First-principles data

compound; space group; case; theory; remark; calculated band-gap energy [eV]
In₄AlAs₄Sb; Imm2; -; DFT-r2SCAN; -; 0.22
Li₁₄Mn₂O₉; P3̄; +1% isotropic strain within the (0001) plane; SCAN+rVV10; -; 2.50
C10O10Tc2; C2/c; -; DFT-HSE06; -; 3.72
C10H6Te2; P-1; -; M06-HF; -; 7.97
Pb2CdSnS4; P4/mmm; -; DFT-HSE06; -; 0.41
YGaI₂Cl₂; P1̄; -2% isotropic strain within the (001) plane; DFT-r2SCAN; -; 1.89
Ca3TeO6; R-3; -; DFT-HSE06; -; 5.49
La2Y3ScO9; P3m1; -; DFT (LDA); -; 3.10
C₂₈H₂₂O₂S₄; P2₁/c; at 1 gigapascals; HSE06+D3(BJ); doubtful: the cell isn't fully relaxed; 1.71
Mn2GaAl; P4/mmm; -; HSE03; -; 0.00
T′-La₂CuO₄; -; +5.4% shear deformation between [001] and [110]; PBEsol+DMFT; -; 0.00
U₂Co₃Si; P6₃/mmc; +1.2% isotropic strain within the (0001) plane; BEEF-vdW; -; 0.00